Q: What does PBEsol+SOC give for the neutral Va_{H} defect in BaHBr₂ (P2/m) (32-atom cell)?
A: The M_tot per cell is 0.998 Bohr magnetons, the maximum local spin moment is 0.349 Bohr magnetons and the highest atom-resolved orbital moment mL in absolute value is 0.001 Bohr magnetons.

Q: What does r2SCAN give for Ga substituting for Si in Cu2FeSiS4 (Pmn21) (1 in 4) (remark: doubtful: the moment doesn't fit the electron count, so bands are partly filled on this k-mesh)?
A: The M_tot per cell is 16.85 Bohr magnetons and the maximum local spin moment is 3.398 Bohr magnetons.